First-principles data

When fcc Co(1 1 1) surface (t_film = 10.0 Å) is calculated with hybrid DFT (HSE06), the net magnetization is 1.91 μB per atom.